Calculated properties

tetragonal Bi3 Br1 O4 (space group P4/mmm), neutral bromine monovacancy, 32-atom cell, chemical potentials of the pure elements / HSE06 (remark: doubtful: it includes the strain energy of another functional's geometry) / energy of formation 2.84 eV
Y8As4PSe3 (space group R-3m), neutral P-on-As antisite (site 1 of 2), 32-atom cell, from the pure elements / r2SCAN / energy of formation -0.06 eV